DFT results

Q: What does r2SCAN+rVV10 give for orthorhombic Rb5Au3O2 (Pbam)?
A: The mean onsite force constant of the rubidium atoms is 35 N/m, the mean onsite force constant of the gold atoms is 81 N/m and the mean onsite force constant of the oxygen atoms is 131 N/m.

Task: estimate the r2SCAN meta-GGA result for tetragonal CdZnSi2As4 (I-4).
Answer: mean onsite force constant of the cadmium atoms 105 N/m, mean onsite force constant of the zinc atoms 92 N/m, mean onsite force constant of the silicon atoms 204 N/m and mean onsite force constant of the arsenic atoms 175 N/m

Q: What does r2SCAN meta-GGA give for Mn3ZnN antiperovskite?
A: The mean onsite force constant of the manganese atoms is 176 N/m, the mean onsite force constant of the zinc atoms is 82 N/m and the mean onsite force constant of the nitrogen atoms is 255 N/m.

Q: What does r2SCAN meta-GGA give for Ca2GaSbO6 (P21/c)?
A: The mean onsite force constant of the calcium atoms is 134 N/m, the mean onsite force constant of the gallium atoms is 242 N/m, the mean onsite force constant of the antimony atoms is 607 N/m and the mean onsite force constant of the oxygen atoms is 204 N/m.

Task: estimate the r2SCAN meta-GGA result for monoclinic Cu8O7 (Cm).
Answer: mean onsite force constant of the copper atoms 203 N/m and mean onsite force constant of the oxygen atoms 210 N/m

Task: estimate the r2SCAN meta-GGA result for pyroxene-type BiGaO3.
Answer: mean onsite force constant of the bismuth atoms 217 N/m, mean onsite force constant of the gallium atoms 329 N/m and mean onsite force constant of the oxygen atoms 197 N/m

Task: estimate the r2SCAN+U+rVV10 result for PaTiI6 (P-31m).
Answer: mean onsite force constant of the protactinium atoms 169 N/m, mean onsite force constant of the titanium atoms 87 N/m and mean onsite force constant of the iodine atoms 59 N/m

Q: What does r2SCAN+U give for tetragonal InCrSbO6 (P42nm)?
A: The mean onsite force constant of the indium atoms is 292 N/m, the mean onsite force constant of the chromium atoms is 369 N/m, the mean onsite force constant of the antimony atoms is 498 N/m and the mean onsite force constant of the oxygen atoms is 226 N/m.

Q: What does r2SCAN+rVV10 give for V2Se9 (C2/c)?
A: The mean onsite force constant of the vanadium atoms is 248 N/m and the mean onsite force constant of the selenium atoms is 130 N/m.

Q: What does r2SCAN meta-GGA give for half-Heusler hafnium nickel stannide?
A: The mean onsite force constant of the hafnium atoms is 186 N/m, the mean onsite force constant of the nickel atoms is 160 N/m and the mean onsite force constant of the tin atoms is 181 N/m.

Q: What does r2SCAN+U give for monoclinic CaFeF5 (P21/c)?
A: The mean onsite force constant of the calcium atoms is 138 N/m, the mean onsite force constant of the iron atoms is 354 N/m and the mean onsite force constant of the fluorine atoms is 115 N/m.

Q: What does r2SCAN meta-GGA give for ZnSn2F6 (P21/c)?
A: The mean onsite force constant of the zinc atoms is 182 N/m, the mean onsite force constant of the tin atoms is 185 N/m and the mean onsite force constant of the fluorine atoms is 95 N/m.

Q: What does r2SCAN+rVV10 give for tetragonal AgMg2GaSe4 (I-42m)?
A: The mean onsite force constant of the silver atoms is 48 N/m, the mean onsite force constant of the magnesium atoms is 100 N/m, the mean onsite force constant of the gallium atoms is 161 N/m and the mean onsite force constant of the selenium atoms is 127 N/m.

Task: estimate the r2SCAN+U result for cubic V2Si2O7 (Fd-3m).
Answer: mean onsite force constant of the vanadium atoms 246 N/m, mean onsite force constant of the silicon atoms 524 N/m and mean onsite force constant of the oxygen atoms 333 N/m

Task: estimate the r2SCAN meta-GGA result for Fe7Pt (Im-3m).
Answer: mean onsite force constant of the iron atoms 167 N/m and mean onsite force constant of the platinum atoms 262 N/m

Q: What does r2SCAN meta-GGA give for AlZr3N2 (P63/mmc)?
A: The mean onsite force constant of the aluminum atoms is 88 N/m, the mean onsite force constant of the zirconium atoms is 222 N/m and the mean onsite force constant of the nitrogen atoms is 191 N/m.

Q: What does r2SCAN meta-GGA give for Zr3O3N2 (Cmc21)?
A: The mean onsite force constant of the zirconium atoms is 340 N/m, the mean onsite force constant of the oxygen atoms is 198 N/m and the mean onsite force constant of the nitrogen atoms is 249 N/m.

Q: What does r2SCAN+rVV10 give for orthorhombic CsLiHgS2 (Cmme)?
A: The mean onsite force constant of the cesium atoms is 24 N/m, the mean onsite force constant of the lithium atoms is 41 N/m, the mean onsite force constant of the mercury atoms is 158 N/m and the mean onsite force constant of the sulfur atoms is 102 N/m.

Task: estimate the r2SCAN meta-GGA result for SrGa2O4 (P21/c).
Answer: mean onsite force constant of the strontium atoms 106 N/m, mean onsite force constant of the gallium atoms 381 N/m and mean onsite force constant of the oxygen atoms 231 N/m

Q: What does r2SCAN+U give for monoclinic Na3Ca2WO6 (C2/m)?
A: The mean onsite force constant of the sodium atoms is 60 N/m, the mean onsite force constant of the calcium atoms is 174 N/m, the mean onsite force constant of the tungsten atoms is 507 N/m and the mean onsite force constant of the oxygen atoms is 172 N/m.

Task: estimate the r2SCAN+rVV10 result for trigonal copper indium selenide (P3m1).
Answer: mean onsite force constant of the copper atoms 61 N/m, mean onsite force constant of the indium atoms 128 N/m and mean onsite force constant of the selenium atoms 122 N/m

Q: What does r2SCAN+U give for triclinic trivanadium pentoxide (P-1)?
A: The mean onsite force constant of the vanadium atoms is 320 N/m and the mean onsite force constant of the oxygen atoms is 207 N/m.

Task: estimate the r2SCAN meta-GGA result for L12 Pt3In (Pm-3m).
Answer: mean onsite force constant of the platinum atoms 144 N/m and mean onsite force constant of the indium atoms 139 N/m

Task: estimate the r2SCAN meta-GGA result for tetragonal InPS4 (I-4).
Answer: mean onsite force constant of the indium atoms 149 N/m, mean onsite force constant of the phosphorus atoms 370 N/m and mean onsite force constant of the sulfur atoms 156 N/m

Task: estimate the r2SCAN+U result for monoclinic vanadium(IV) oxide (C2/c).
Answer: mean onsite force constant of the vanadium atoms 505 N/m and mean onsite force constant of the oxygen atoms 239 N/m

Q: What does r2SCAN meta-GGA give for triclinic FeAl2Se3S (P1)?
A: The mean onsite force constant of the iron atoms is 111 N/m, the mean onsite force constant of the aluminum atoms is 177 N/m, the mean onsite force constant of the selenium atoms is 135 N/m and the mean onsite force constant of the sulfur atoms is 146 N/m.

Q: What does r2SCAN meta-GGA give for La3ONS2 (C2/m)?
A: The mean onsite force constant of the lanthanum atoms is 167 N/m, the mean onsite force constant of the oxygen atoms is 116 N/m, the mean onsite force constant of the nitrogen atoms is 150 N/m and the mean onsite force constant of the sulfur atoms is 80 N/m.

Task: estimate the r2SCAN+rVV10 result for trigonal WTeSe (P-3m1).
Answer: mean onsite force constant of the tungsten atoms 316 N/m, mean onsite force constant of the tellurium atoms 191 N/m and mean onsite force constant of the selenium atoms 187 N/m

Task: estimate the r2SCAN meta-GGA result for monoclinic copper(II) niobate (C2).
Answer: mean onsite force constant of the copper atoms 177 N/m, mean onsite force constant of the niobium atoms 441 N/m and mean onsite force constant of the oxygen atoms 206 N/m

Q: What does r2SCAN meta-GGA give for monoclinic TlSmW2O8 (C2/c)?
A: The mean onsite force constant of the thallium atoms is 36 N/m, the mean onsite force constant of the samarium atoms is 202 N/m, the mean onsite force constant of the tungsten atoms is 802 N/m and the mean onsite force constant of the oxygen atoms is 251 N/m.

Q: What does r2SCAN meta-GGA give for Na2UO2Se2 (C2/m)?
A: The mean onsite force constant of the sodium atoms is 24 N/m, the mean onsite force constant of the uranium atoms is 575 N/m, the mean onsite force constant of the oxygen atoms is 204 N/m and the mean onsite force constant of the selenium atoms is 83 N/m.

Q: What does r2SCAN+rVV10 give for hexagonal La3AuGeSe7 (P63)?
A: The mean onsite force constant of the lanthanum atoms is 101 N/m, the mean onsite force constant of the gold atoms is 91 N/m, the mean onsite force constant of the germanium atoms is 215 N/m and the mean onsite force constant of the selenium atoms is 106 N/m.